Calculated properties

tetragonal Th₂AsP in P4/mmm was studied in r2SCAN+D4, where its D(E) averaged from about 0.4 eV below to about 0.4 eV above EF equals 0.672 states/eV per atom and its enthalpy of mixing ΔH_mix from the Pm-3m end members ThP and ThAs equals 11.35 meV/atom.
AgAu7 in Fm-3m was studied in DFT (r2SCAN), where its D(E) averaged from about 0.4 eV below to about 0.4 eV above EF equals 0.270 states/eV per atom.
MnFeIn4O8 in F-43m was studied in DFT-LDA (remark: not the ground state; doubtful), where its D(E) averaged from about 0.4 eV below to about 0.4 eV above EF equals 0.251 states/eV per atom and its spin polarization near the Fermi level equals -90.55 %.
monoclinic W₂Mo₂GeSi₇ in Pm was studied in BLYP, where its D(E) averaged from about 0.4 eV below to about 0.4 eV above EF equals 0.134 states/eV per atom.
Within DFT (r2SCAN), the neutral point defect Va_Na (site 2 of 2) in cubic Na₅C₃N₆ in Im-3m (28 atoms per supercell) (remark: doubtful: the average over energy may be far from the value at the Fermi level itself, and can even change the other way) is found to have a D(E) averaged from about 0.4 eV below to about 0.4 eV above EF of 0.504 states/eV per atom.
Within DFT (PBEsol), PbHg2Sn2S5 in I4/mmm is found to have a D(E) averaged from about 0.4 eV below to about 0.4 eV above EF of 0.176 states/eV per atom.
A vanadium dopant on a tungsten site in tetragonal WReO₆ in P4/mmm (site fraction 1/4) was studied in DFT (r2SCAN) (remark: doubtful), where its D(E) averaged from about 0.4 eV below to about 0.4 eV above EF equals 0.155 states/eV per atom.
The point defect N_B (site 3 of 3) in orthorhombic NbW₃B₄ in Amm2 (site fraction 1/12) was studied in revPBE, where its D(E) averaged from about 0.4 eV below to about 0.4 eV above EF equals 0.366 states/eV per atom.
The point defect Hg_Ag (9-fold site) in hexagonal RbAg₄In₆ in P-6m2 (12.5% Hg-doped) was studied in DFT (PBEsol), where its D(E) averaged from about 0.4 eV below to about 0.4 eV above EF equals 0.338 states/eV per atom.
Within DFT (r2SCAN), the neutral point defect Va_C (site 5 of 6) in monoclinic SnSi₇C₆Ge₂ in Pm (32 atoms per supercell) is found to have a D(E) averaged from about 0.4 eV below to about 0.4 eV above EF of 0.098 states/eV per atom.
Within DFT (r2SCAN), the point defect In_Ge in tetragonal LaMn₂Ge₂ in I4/mmm (site fraction 1/10) is found to have a D(E) averaged from about 0.4 eV below to about 0.4 eV above EF of 0.726 states/eV per atom, a spin polarization near the Fermi level of -11.46 %, a total magnetization of the cell of 32.7 μB and a maximum local spin moment of 3.320 μB.
Be5Zr in P6/mmm was studied in DFT (PBE), where its D(E) averaged from about 0.4 eV below to about 0.4 eV above EF equals 0.253 states/eV per atom.